Simulation summary

* orthorhombic Ge3 Pd5 Pt1 [Amm2]: r²SCAN Pd–neighbour distance averaged over the 10 closest atoms 2.773 Å
* chromatite (CaCrO4), (1 1 0) facet, 13.0 Å slab: r2SCAN+rVV10 (remark: doubtful) CBM depth below vacuum 5.27 eV
* NiAs-type CrTe, I_Te defect, I doping level: 8.33%: PBEsol DOS within ~0.4 eV of EF 0.674 states/eV per atom, spin polarisation near the Fermi level 35.67 %, net spin magnetization integrated over the cell 42.82 Bohr magnetons, maximum local spin moment 3.403 Bohr magnetons
* hexagonal In1 Te1 [P6_3/mmc], atomically thin sheet, 3 ML: PBE+D3(BJ) CBM depth below vacuum 4.18 eV
* orthorhombic O4 Ru1 W1 (1 0 0) surface [Cmmm], 3.4 Å slab: PBE mean nearest-neighbour distance 1.935 Å, vertical distance between the film's topmost and bottommost nuclei 2.540 Å, minimum nearest-neighbour distance 1.902 Å
* monoclinic Al1 B3 N2 P2 (0 1 0) surface [Cm], 6.1 Å slab: r²SCAN ionization potential 4.98 eV
* beta-GaS, atomically thin sheet, 1-layer: PBE+D3(BJ) (remark: doubtful) directionally averaged hole effective mass (harmonic mean) 3.651 m_e
* diamond cubic Si (1 1 1) surface [Fd-3m], 9.5-Å-thick slab passivated with hydrogen: HSE06 calculated direct band gap 2.543 eV [measured: bulk Si (Fd-3m): smallest direct gap = 3.4 eV (298 K, at Γ)]
* cubic Mo (0 0 1) surface [Im-3m], 9.4 Å slab: r²SCAN (remark: doubtful: it includes the strain energy of another functional's geometry) surface energy 3.41 J m-2 [measured: Mo (bcc, Im-3m): mean surface energy = 2.2 J/m²]
* anhydrite (CaSO4) [Cmcm], (1 0 0) facet, 7.0 Å slab: r²SCAN calculated direct band gap 6.550 eV
* orthorhombic Nb1 Ni3 [Pmmn], Fe_Nb defect, on 1 of 8 sublattice sites: optB88-vdW (remark: doubtful: it includes the strain energy of another functional's geometry) substitutional energy 1.45 eV
* PbSb2O6 [P-31m], Sn substituting for Sb, 1 in 12: r²SCAN unit-cell edge length a 5.333 Å, c lattice constant 5.319 Å, average bond length at the dopant site (6 nearest neighbors) 2.067 Å, volumetric strain based on volume per atom -1.111 %
* Hf3As2S3 [P-62m], neutral As vacancy, 24-atom cell, from the pure elements: PBEsol energy of formation 1.85 eV
* ZrTi2Ta2N5 [Immm]: PBE formation energy per atom -1.39 eV atom⁻¹
* tetragonal Nb1 P1 [I4_1md], -2% biaxial strain in the (001) plane: PBE unit-cell edge length a 3.276 Å, c lattice constant 11.69 Å [measured: unstrained Nb1 P1 (β, I41md): a = 3.34, c = 11.408 Å]
* NbO2 [P63/mmc], sheet, 2 layers: LDA workfunction 7.39 eV
* hexagonal As1 Fe6 P2 [P-6]: revPBE (remark: doubtful: it includes the strain energy of another functional's geometry) formation energy per atom -0.29 eV atom⁻¹
* orthorhombic Ge1 Tl1 Y1 (0 1 0) surface [Cmcm], 5.2 Å slab: PET-OMat-S (machine-learned potential) surface energy 0.93 J m-2
* monoclinic Pb6 S2 Se1 Te3 [Cm]: PBEsol (remark: doubtful) me* 0.13 m_e
* Se1 Zn1, (10-10) slab, thickness t ≈ 14 Å: HSE06@PBE ionization potential 6.31 eV
* rhombohedral C2 Si1 Ti1 [R3m], P_C defect (next to 1 Si and 3 Ti), on 1 of 14 sublattice sites: r²SCAN calculated max. energy gap near EF 1.201 eV, calculated electronic gap between occupied and empty levels 0.000 eV
* Ge-III (0 0 1) surface, 10.7-Å-thick slab passivated with hydrogen: HSE06 CBM depth below vacuum 3.69 eV
* MgTiN2 [Pnma], C substituting for N (next to 2 Mg and 3 Ti), 1 in 16: r²SCAN unit-cell edge length a 6.086 Å, b lattice parameter 4.257 Å, c lattice constant 7.120 Å, average bond length at the dopant site (5 nearest neighbors) 2.109 Å, volumetric strain based on volume per atom 0.778 %
* monoclinic Ga1 Lu1 O3 [C2/m]: PBEsol unit-cell edge length a 13.12 Å, b lattice parameter 3.288 Å, c lattice constant 6.082 Å, ρ 7.549 g/cm^3, mean nearest-neighbour distance 1.909 Å, conventional unit-cell parameter β 101.1 deg [measured: Ga1 Lu1 O3 (phase not stated): density = 8.8 g/cm³]
* willemite-II Si3N4, neutral Va_N defect, 28-site supercell, μ_Si at the Si-rich limit: PBE (remark: doubtful: it includes the strain energy of another functional's geometry) energy of formation 3.46 eV
* trigonal Li1 Mg2 (10-10) surface [P-3m1], 5.5 Å slab: PBE (remark: doubtful: it includes the strain energy of another functional's geometry) surface energy 0.69 J m-2
* triclinic ordered In0.75Ga0.25P0.75As0.25 [P1]: PBEsol volume per atom 24.7 Å3/atom
* monoclinic B2 Mg1 S6 Sr2 (1 0 0) surface [C2/m], 9.7 Å slab: PBE CBM depth below vacuum 2.41 eV
* trigonal ordered Sn0.75Ge0.25 (11-20) surface [P3m1], 9.1-Å-thick slab passivated with hydrogen: r²SCAN surface formation energy with respect to the bulk and H2 molecules 0.410 J m-2
* SnPtS2Se2 [P2/m], sheet, 1 layer: PBE+D3(BJ) directionally averaged hole effective mass (harmonic mean) 0.519 m_e
* trigonal C3 Nb1 Si2 (11-20) surface [P3m1], 6.3 Å slab: PBEsol (remark: doubtful: the gap is so narrow that the bands may be crossed or inverted) calculated bandgap 0.06 eV
* Ru1 Ti1, (110) slab, thickness t ≈ 9 Å: PBE unit-cell edge length a 3.080 Å, b lattice parameter 4.355 Å, mean nearest-neighbour distance 2.600 Å, out-of-plane distance between the outermost atoms 6.518 Å